Crystal & System & Functional & Remark & Result \\
\hline
gaseous GeBrCl3 & - & ωB97X-D3(BJ) & - & μ 0.35 D \\
gaseous Ru(PH2)Cp(CO)2 & - & ωB97X-D3(BJ) & - & μ 3.89 D \\
gaseous Os(tmeda)(acac)2 & from the crystal with space group P-1, 2 formula units per primitive cell, hypothetical packing copied from the Ru analogue & rev-vdW-DF2 & - & μ 4.63 D; mean Os-O bond length 2.036 Å; mean Os-N bond length 2.160 Å \\
gaseous Co(Me-amd)(C2H5) & Me-amd: N,N'-dimethylacetamidinate & ωB97X-D3(BJ) & a ground state's spin is unsure & μ 3.47 D \\
gaseous MoOBrCl3 & - & ωB97X-D3(BJ) & - & μ 0.14 D \\
gaseous Dy(C12H26N5)(C5H5)2 (C12H26N5 has SMILES CC(C)N=C(N=C(N(C)C)N(C)C)[N-]C(C)C) & derived from the crystal (space group P$\bar{1}$, 2 formula units per primitive cell) & rev-vdW-DF2 & - & μ 6.23 D; mean Dy-N bond length 2.315 Å; mean Dy-C bond length 2.664 Å \\
gaseous Ru(CH2CHCH2)(N(CH3)2)(cod) & cod: 1,5-cyclooctadiene & ωB97X-D3(BJ) & - & μ 1.39 D \\
gaseous V(NHMe)4 & name: tetrakis(methylamido)vanadium & ωB97M-V without VV10//ωB97X-D3(BJ) & - & dipole moment μ 0.01 D \\
gaseous RhH(Me-amd)(CH3)(CO) & Me-amd: N,N'-dimethylacetamidinate & ωB97X-D3(BJ) & - & μ 2.81 D \\
gaseous Mn(SiH3)(CO)4 & name: tetracarbonyl(silyl)manganese & ωB97M-V without VV10//ωB97X-D3(BJ) & - & dipole moment μ 1.94 D \\
gaseous W(CH3CH(CH3)O)Br4 & - & ωB97X-D3(BJ) & - & μ 5.19 D \\
gaseous CrCp(OH) & name: (cyclopentadienyl)(hydroxo)chromium & ωB97M-V without VV10//ωB97X-D3(BJ) & - & dipole moment μ 1.58 D \\
gaseous WCl4(OiPr)2 & name: tetrachlorodiisopropoxotungsten & ωB97M-V without VV10//ωB97X-D3(BJ) & - & dipole moment μ 1.44 D \\
gaseous Ta(CH3O)4(CH3) & - & ωB97X-D3(BJ) & - & μ 1.21 D \\
gaseous Sn(MeCp)2 & name: bis(methylcyclopentadienyl)tin & ωB97M-V without VV10//ωB97X-D3(BJ) & - & dipole moment μ 0.27 D \\
gaseous V(NH2NH)Cl3 & - & ωB97X-D3(BJ) & - & μ 5.94 D \\
gaseous Zr(CH3)3Cl & - & ωB97X-D3(BJ) & - & μ 1.92 D \\
gaseous In(CH3)(NH2)2 & - & ωB97X-D3(BJ) & - & μ 1.33 D \\
gaseous V(SiCl3)Cl3 & - & ωB97X-D3(BJ) & - & μ 1.27 D \\
gaseous Al(GeH2F)F2 & - & ωB97X-D3(BJ) & a species has a lower isomer & μ 1.98 D \\
gaseous Se(NEtMe)2 & name: bis(ethylmethylamido)selenium & ωB97M-V without VV10//ωB97X-D3(BJ) & - & dipole moment μ 1.75 D \\
gaseous SiH(CH3)(N(CH3)2)2 & - & ωB97X-D3(BJ) & - & μ 0.66 D \\
gaseous Mo(N(CH3)2)3(NH2NH) & - & ωB97X-D3(BJ) & - & μ 2.14 D \\
gaseous MoO(CH3O)4 & - & ωB97X-D3(BJ) & - & μ 3.22 D \\
gaseous Mn(C11H21Si2)2 (C11H21Si2 has SMILES C[Si](C)(C)c1cc[c-]([Si](C)(C)C)c1) & derived from the crystal (space group P21/c, 4 formula units per primitive cell) & rev-vdW-DF2 & - & μ 0.92 D; mean Mn-C bond length 2.372 Å \\
gaseous Hf(CH3)3F & - & ωB97X-D3(BJ) & - & μ 1.23 D \\
gaseous NbH3(CH3)Cp & - & ωB97X-D3(BJ) & - & μ 2.93 D \\
gaseous RuH(SiHCl2)(acac)2(CO) & acac: acetylacetonate & ωB97X-D3(BJ) & - & μ 5.07 D \\
gaseous Zn(CH3CH(CH3)O)Cl & - & ωB97X-D3(BJ) & - & μ 2.04 D \\
gaseous MgCl(NiPr2) & name: chloro(diisopropylamido)magnesium & ωB97M-V without VV10//ωB97X-D3(BJ) & - & dipole moment μ 2.95 D \\
gaseous SiHCl(CH2CH3)2 & - & ωB97X-D3(BJ) & - & μ 2.16 D \\
gaseous W(CH3O)Br4 & - & ωB97X-D3(BJ) & - & μ 4.28 D \\